Computed values

At the r2SCAN with HSE06 band edges level, largely disordered CaRh in contact with a-HfO2, with 7 O/nm² at the interface (remark: a learned potential made the glass; doubtful) shows a p-type SBH of 4.195 eV.